Simulation summary

Task: estimate the DFT-r2SCAN result for LaMn6GaSn5 (R3m).
Answer: formation energy per atom -0.14 eV per atom

Q: What does r2SCAN+rVV10 give for Cu₂S (P4₂/mnm)?
A: The magnetization M is 0.00 μB per atom.